We ran LAK on r2SCAN geometries on an O atom (bonded to 3 In and 1 Zn; 2.95 Å from the defect) at interstitial H (charge -1; as a hydroxyl; nearest metals Zn at 2.5 Å, Ga at 2.7 Å, Ga at 2.8 Å, Zn at 2.8 Å and In at 2.9 Å) in amorphous InGaZnO4 (cooled at 3 K/ps) (remark: such values missed their lab check; a learned potential made the glass; metals trap two of the electrons, and in HSE06 such forms are almost never as stable as charge +1; the sign means little, as η is near 1) and found that its oxygen-17 quadrupolar coupling C_Q is 1.29 MHz.